formula & space group & system & theory & remark & result \\
\hline
orthorhombic Ni2Si & #62 & interstitial Br (Br_i) diffusion, host Si pushed off its site and replaced by Br in the relaxed initial state & DFT (r2SCAN) & not checked against measurements; the whole cell distorts with the interstitial, so it may depend much on the cell's size; the small cell strains the interstitial, raising its energy; the small cell strains the saddle, raising its energy; the whole cell distorts at a saddle, so it may depend much on the cell's size; an unconverged hop may be higher; a lower path may have been missed & classical migration barrier in the [010] direction (no zero-point correction) 0.87 eV; ZPE-corrected diffusion barrier along [010] 0.87 eV \\
RhSi & Pnma & Ar migration by the interstitial mechanism, at rest Ar takes a site of Si and pushes that atom out & RPBE on rescaled r2SCAN geometries & not checked against measurements; the small cell strains the interstitial, raising its energy; the small cell strains the saddle, raising its energy; a lower path may have been missed & classical migration barrier in the [010] direction (no zero-point correction) 1.31 eV; activation energy for migration parallel to [010] including r2SCAN zero-point energy 1.30 eV \\